First-principles data

1. amorphous SiO2 with 4.1 OH per nm², reaction O-H* + SiMe3(NC4H8) → O-SiMe2(NC4H8)* + CH4 (first ligand exchange), 1.45 nm² cell: rev-vdW-DF2//r2SCAN+rVV10 (remark: not checked against measurements; one patch of a glass that a learned potential made; the reference surface relaxed to a lower form) E$_{ads}$ of the unreacted molecule (negative = bound) -1.11 eV, net reaction energy including product desorption, from separated reactants to separated products -1.70 eV, reaction energy for the lowest-energy site found, between separated reactants and separated products -2.21 eV, energy of reaction from isolated reactants to adsorbed products, before any product desorbs -1.80 eV, energy of desorption of the gaseous product 0.10 eV
2. bare GaAs(001)-c(4×4) (β structure), reaction H2S(g) → SH* + H* (dissociative adsorption) at the two atoms of one dimer (bare As and bare As), the block's central dimer, A$_{cell}$ = 1.28 nm²: HSE06-D3(BJ)//r2SCAN+rVV10 (remark: not checked against measurements) E$_{ads}$ of the unreacted molecule (negative = bound) -0.27 eV, ΔE$_{rxn}$ from the separated reactants to the product 0.82 eV
3. β-Si$_{3}$N$_{4}$(0001) terminated with 6.0 NH$_{2}$/nm² and 6.0 NH/nm², etch step (*N)2(*NH)Si(NH2) + COF2(g) → (*N)2(*NH)SiF + NH2(COF)(g) (COF2 replacing NH2), cell area 1.50 nm²: ωB97M-V//r2SCAN+rVV10 (remark: not checked against measurements) adsorption energy E$_{ads}$ prior to reaction, with negative values for exothermic adsorption -0.52 eV, reaction energy ΔE = E(separated products) − E(separated reactants) -1.60 eV, energy of reaction from the isolated reactants to the adsorbed products, without desorption -2.30 eV, ΔE$_{des}$ of the gaseous product 0.70 eV
4. Si(111) covered by 1 ML Br (one per top Si atom), etch step (*Si)3SiBr + Br(g) → (*Si)2SiBr2 + *Si• (Br• breaking the Si-Si back bond), cell area 1.15 nm²: HSE06-D3(BJ)//r2SCAN+rVV10 (remark: not checked against measurements; without the halogen atom's spin-orbit coupling) adsorption energy E$_{ads}$ prior to reaction, with negative values for exothermic adsorption -0.32 eV, product energy relative to the isolated reactants, at the most favourable site found 1.34 eV